DFT results

AlGeTh (space group P6$_{3}$/mmc, hexagonal) by DFT-PBEsol → total magnetic moment per atom 0.0 μB per atom
Cl$_{2}$HgLi$_{2}$S (space group Cmc2$_{1}$, orthorhombic) by r2SCAN+rVV10 → total magnetic moment per atom 0.0 μB per atom
AcBiTe (space group I4/mmm, tetragonal) by DFT-PBEsol → formation energy -1.2 eV/atom
NaLiRa2F6 (space group Fm-3m) by DFT-r2SCAN → optical dielectric constant 2.51
GeLaNi$_{4}$ (space group P$\bar{6}$m2, hexagonal) by DFT-r2SCAN → total magnetic moment per atom 0.0 μB per atom
BiBr3 (space group R-3) by DFT-r2SCAN → optical dielectric constant 4.60
GeZr (space group Fm$\bar{3}$m, cubic) by r2SCAN+rVV10 → total magnetic moment per atom 0.0 μB per atom
BaCaSi (space group Pnma, orthorhombic), gap: own, wavelength: 589, thickness: 500 by r2SCAN with independent particles and LAK's gap, where absorption reaches 1 per μm → photon energy at which the absorption coefficient reaches 1 μm⁻¹ 0.63 eV
Pb4SBr6 (space group Imm2) by r2SCAN+rVV10 → ρ 6.64 g/cc, cohesive energy (E$_{coh}$) 3.18 eV/atom
AsNa (space group P2$_{1}$2$_{1}$2$_{1}$, orthorhombic) by r2SCAN+rVV10 → ρ 3.44 g/cc, energy relative to competing phases 6 meV/atom, cohesive energy (E$_{coh}$) 2.60 eV/atom
F$_{6}$NaP (space group R$\bar{3}$, rhombohedral) by DFT-r2SCAN → formation energy -2.9 eV/atom
Sn$_{3}$Sr (space group Pm$\bar{3}$m, cubic) by r2SCAN, from the optical spectrum → Drude plasma frequency 4.70 eV